According to DFT (PBEsol), Fe2Co2PdNi3 (space group Pmm2) (+3% biaxial strain in the (001) plane, other dimensions held) (remark: doubtful) has an energy relative to the unstrained cell of 27.07 meV/atom.
At the DFT (PBE) level, NbW2Mo2 (space group Fmm2) (-1.5% biaxial strain in the (001) plane) shows a volume of 16.1 Å³ per atom.